First-principles data

Crystal, Method, Remark, Distance to the nearest Ga atom (at its lowest site) [Å], Height above the clean surface's outermost atom (at its lowest site) [Å], Bader charge (at its lowest site) [e], Magnitude of its Hirshfeld spin moment (at its lowest site) [μB]
a single Pd adatom on bare GaAs(110), r2SCAN+rVV10, "it lies within the top layers, so is no ordinary adatom", 2.47, -0.50, -0.25, 0.00